DFT results

zinc-blende GaAs (F-43m), N on As's site next to a vacancy of As, charge +1 by DFT-r2SCAN → Bader charge of Ga (one atom 3.5 Å from the defect's centre) 0.59 e, Bader charge of Ga (one atom 3.9 Å from the defect's centre) 0.44 e, Bader charge of Ga (one atom 4.0 Å from the defect's centre) 0.83 e, Bader charge of As (one atom 4.4 Å from the defect's centre) -0.67 e, Bader charge of As (mean over 2 atoms 5.1 Å from the defect's centre) -0.65 e, Bader charge of As (mean over 3 atoms 5.2 Å from the defect's centre) -0.68 e
splitting of adsorbed CH2CHC into adsorbed CHCHC and one hydrogen adatom on the silicon-terminated (210) face of HfSi (axis lengths b < c < a) by harmonic transition-state theory on rev-vdW-DF2 (remark: this method missed its lab check on barriers) → log10 of the forward rate constant in s⁻¹ (200 °C) 3.3, log10 of the forward rate constant in s⁻¹ (300 °C) 4.9, log10 of the forward rate constant in s⁻¹ (400 °C) 6.0, log10 of the backward rate constant in s⁻¹ (300 °C, per site at unit coverages) 5.4
tetragonal (P42/nmc) Hf0.5Zr0.5O2 with Y on 6.25% of the cation sites and compensating vacancies on 1.56% of the O sites, clamped to the polar phase's (111) plane at +2% biaxial strain, in its own lowest orientation, one quasi-random Hf15Zr15Y2O63 cell by r2SCAN+rVV10 (remark: the tetragonal cell is distorted, and is tetragonal only on average) → effective coordination number of O 3.3, mean bond length of O 2.147 Å
bare TiN(100) surface, reaction [C4H10N]* + MoCl5 → Cl* + [C4H10N]MoCl4 at a full inhibitor layer of butylamine (bound by BuNH2 → C4H10N* + ½ H2; 5.6 per nm²), supercell area 1.78 nm², p_gas = 10 Pa by transition-state theory on r2SCAN+rVV10 (remark: not checked against measurements; from a constrained structure, not a true saddle; the adsorbed precursor is ionized, so this holds only at about one per cell; the top may be a constrained point on the way into the layer; with estimated vibrations) → Arrhenius activation energy of the reaction from the adsorbed state (400 °C) 0.46 eV, log10 of the prefactor of the reaction from the adsorbed state in s⁻¹ (400 °C) 12.2, log10 of the rate constant of the reaction from the adsorbed state in s⁻¹ (400 °C) 8.8
BaGe3 (P63/mmc, no. 194), crystal structure from r2SCAN by r2SCAN with spin–orbit coupling + Boltzmann transport with a constant mean free path (remark: not checked against measurements) → transverse orbital magnetoresistance Δρ/ρ (averaged over three axes, with field times mean free path at 100 T nm) 1.2 %, transverse orbital magnetoresistance Δρ/ρ (averaged over three axes, with field times mean free path at 1000 T nm) 28 %, longitudinal orbital magnetoresistance Δρ/ρ (averaged over three axes, with field times mean free path at 100 T nm) 0.57 %, longitudinal orbital magnetoresistance Δρ/ρ (averaged over three axes, with field times mean free path at 1000 T nm) 12 %
gas-phase reaction MoO2Cl2 + HCOOH → MoO2(HCOO)Cl + HCl by ωB97M-V//ωB97X-D3(BJ) (remark: this method missed its lab check on transition metals' reaction enthalpies) → reaction enthalpy at 298 K 18.5 kJ/mol, Gibbs energy of reaction at 100 °C and 1 bar 28.0 kJ/mol, Gibbs energy of reaction at 200 °C and 1 bar 30.6 kJ/mol, Gibbs energy of reaction at 300 °C and 1 bar 33.1 kJ/mol, Gibbs energy of reaction at 400 °C and 1 bar 35.5 kJ/mol
amorphous In-Ga-Zn oxide (In:Ga:Zn = 5:1:6), Zn atom (bonded to 3 O and 1 H; to 4 O without the defect; 1.72 Å from the defect) at an O vacancy holding one H (charge +1; as H on metal; the missing O was bonded to 1 In, 1 Ga and 1 Zn; nearest metals Zn at 1.8 Å, Ga at 2.0 Å, In at 2.7 Å, Zn at 3.3 Å and Zn at 3.4 Å) by HSE06 on r2SCAN geometries (remark: such values missed their lab check; a learned potential made the glass) → quadrupole coupling C_Q of ⁶⁷Zn -26.7 MHz
fcc Cu(111) / Y-terminated CrB-type YSi(010) junction, stacking listed from the bottom, 6:2 coincidence supercell, up to 1.1% strain, close-packed rows aligned by r2SCAN + Landauer transport (remark: this method missed its lab check on sharp joins of pure metals; an idealized interface) → specific resistance 3.48 fΩ m², mean electron reflection probability (incident from the lower Cu) 84.4 %, mean electron reflection probability (incident from the upper YSi) 37.1 %, Landauer conductance per area 0.1747 ×10¹⁵ S/m²